1. H2O adsorbed on Ir(111) precovered with 1.9 (EtCp) per nm², 1.61 nm² cell: RPBE//rev-vdW-DF2 (remark: the same calculation in rev-vdW-DF2 missed its lab check on clean surfaces; the clean surface's cell may differ in width; it binds differently on the clean surface) coverage-induced change in adsorption energy from the clean surface (positive if weaker) 0.09 eV
2. HCO on the (111) surface of rhodium precovered with 9.9 fluorine atoms per nm², periodic surface cell of 1.01 square nanometres: RPBE//rev-vdW-DF2 (remark: the same calculation in rev-vdW-DF2 missed its lab check on clean surfaces; an adsorbed state may be short-lived) coverage-induced change in adsorption energy from the clean surface (positive if weaker) 0.46 eV
3. SiH3Cl adsorbed on Si-terminated NbSi2(10-12) precovered with 3.9 N(CH3)2 per nm², 1.53 nm² cell: RPBE//rev-vdW-DF2 (remark: the same calculation in rev-vdW-DF2 missed its lab check on clean surfaces; an adsorbed state may be short-lived; it binds differently on the clean surface) coverage-induced change in adsorption energy from the clean surface (positive if weaker) 0.43 eV
4. CHOH adsorbed on Ru(0001) precovered with 11.8 F per nm², 1.02 nm² cell: rev-vdW-DF2 (remark: this method missed its lab check on clean surfaces; an adsorbed state may be short-lived) coverage-induced change in adsorption energy from the clean surface (positive if weaker) 0.20 eV
5. SiH₃CH₃(ads) on Si-terminated t-MoSi₂(112) (O precoverage = 12.1 nm⁻²), periodic surface cell of 1.24 square nanometres: RPBE//rev-vdW-DF2 (remark: the same calculation in rev-vdW-DF2 missed its lab check on clean surfaces; the surface itself rearranges; the layer has a lower arrangement that the search missed; may include a further rebuilding of the surface; it binds differently on the clean surface) coverage-induced change in adsorption energy from the clean surface (positive if weaker) -0.20 eV
6. SiH₄ on the (110) surface of molybdenum precovered with 6.2 iodine atoms per nm², periodic surface cell of 1.12 square nanometres: optB88-vdW//rev-vdW-DF2 (remark: the same calculation in rev-vdW-DF2 missed its lab check on clean surfaces; the layer rearranges into a higher form than its reference, and a lower one may exist; it may split as it lands; an adsorbed state may be short-lived) coverage-induced change in adsorption energy from the clean surface (positive if weaker) 2.07 eV
7. SiH₃ adsorbed on Co/Si-terminated CoSi(100) precovered with 1.3 iPr-amd per nm², 1.56 nm² cell, iPr-amd: N,N'-diisopropylacetamidinate: optB88-vdW//rev-vdW-DF2 (remark: the same calculation in rev-vdW-DF2 missed its lab check on clean surfaces; the clean surface's cell may differ in width) coverage-induced change in adsorption energy from the clean surface (positive if weaker) -0.18 eV
8. HI(ads) on Si-terminated t-WSi₂(112) (F precoverage = 14.5 nm⁻²), periodic surface cell of 1.24 square nanometres: rev-vdW-DF2 (remark: this method missed its lab check on clean surfaces; the surface itself rearranges; the layer rearranges into a lower form than its reference; an adsorbed state may be short-lived; the layer has a lower arrangement that the search missed; may include a further rebuilding of the surface) coverage-induced change in adsorption energy from the clean surface (positive if weaker) 0.10 eV
9. SiHCl₃ on Si-terminated Mo₃Si(110) with 3.7 preadsorbed PF₃ per nm², periodic surface cell of 1.35 square nanometres: rev-vdW-DF2 (remark: this method missed its lab check on clean surfaces; it binds differently on the clean surface) coverage-induced change in adsorption energy from the clean surface (positive if weaker) -0.06 eV
10. CH₃ on the Al-terminated RuAl(100) surface with a precoverage of 3.1 Cp per nm², periodic surface cell of 1.61 square nanometres: optB88-vdW//rev-vdW-DF2 (remark: the same calculation in rev-vdW-DF2 missed its lab check on clean surfaces; the clean surface's cell may differ in width) coverage-induced change in adsorption energy from the clean surface (positive if weaker) 0.37 eV
11. H₂ adsorbate on the Al₃Sc(111) slab with mixed Al–Sc termination and a pre-existing Cl adlayer of 8.6 atoms/nm², periodic surface cell of 1.16 square nanometres: optB88-vdW//rev-vdW-DF2 (remark: the same calculation in rev-vdW-DF2 missed its lab check on clean surfaces; it binds differently on the clean surface) coverage-induced change in adsorption energy from the clean surface (positive if weaker) 0.19 eV
12. TaCl₅ on the Si-terminated (10-12) surface of TaSi₂ precovered with 13.8 H/nm², periodic surface cell of 1.53 square nanometres: optB88-vdW//rev-vdW-DF2 (remark: the same calculation in rev-vdW-DF2 missed its lab check on clean surfaces; the clean surface was searched harder than the layer; it binds differently on the clean surface) coverage-induced change in adsorption energy from the clean surface (positive if weaker) 0.55 eV